Computed values

Calculations on the solute element Cu at the (111)-oriented free surface of rhodium metal (Fm-3m, #225) (copper coverage of one atom per 8.0 Å of step, on unreconstructed vicinal (332) with terraces of width 12.3 Å and close-packed B steps exposing triangular microfacets) with DFT-PBEsol (remark: the same calculation in r2SCAN+rVV10 missed its lab check) yield a step binding energy (most stable step site vs. most stable terrace site, positive if the step is favored) of 0.26 eV, a ΔE_step per unit step length (Cu, terrace → step) of -32 meV/Å, a dilute-limit Boltzmann estimate of log10(best step site occupancy/best terrace site occupancy) at 25 °C of 4.4, a dilute-limit Boltzmann estimate of log10(best step site occupancy/best terrace site occupancy) at 200 °C of 2.8 and a dilute-limit Boltzmann estimate of log10(best step site occupancy/best terrace site occupancy) at 400 °C of 1.9.
With DFT-PBEsol, we obtain for atomic C_ads on the (110) face of ruthenium aluminide (Pm-3m, #221) (C line density of one atom per 10.3 Å of ledge, unreconstructed vicinal (5 4 -1) face with ledges along [1-11] and terraces 10.9 Å across) (remark: the same calculation in r2SCAN+rVV10 missed its lab check) a step binding energy (most stable step site vs. most stable terrace site, positive if the step is favored) of 0.63 eV, a ΔE_step per unit step length (C, terrace → step) of -61 meV/Å, a dilute-limit Boltzmann estimate of log10(best step site occupancy/best terrace site occupancy) at 25 °C of 10.7, a dilute-limit Boltzmann estimate of log10(best step site occupancy/best terrace site occupancy) at 200 °C of 6.7 and a dilute-limit Boltzmann estimate of log10(best step site occupancy/best terrace site occupancy) at 400 °C of 4.7.